Computed values

Within DFT (PBEsol), a 3-atom Au cluster on hydroxylated α-Al2O3(0001), with 15.3 bridging OH per nm² (unreacted with the surface) (remark: the same calculation in r2SCAN+rVV10 missed its lab check; may include a change of the surface itself; the flat form isn't level) is found to have an energy of the heaped or upright form less the flat-lying form of -0.47 eV.
The reaction MoOF3* + H2 → MoHOF2* + HF on NH2/NH-terminated a-Si3N4 (4.3 and 4.3 groups/nm², respectively) following N–H* + MoOF4(g) → N–MoOF3* + HF(g) (1.16 nm² supercell, gas pressure 10 Pa) was studied in transition-state theory on rev-vdW-DF2//r2SCAN+rVV10 (remark: not checked against measurements; its edge-sharing tetrahedra may be unusually reactive; one patch of a glass that a learned potential made; the slab has a lower form; with estimated vibrations), where its Ea,des of the gaseous product at 250 °C (Arrhenius) equals 0.44 eV and its log10[k_des(product) (s⁻¹)] at 250 °C equals 11.9.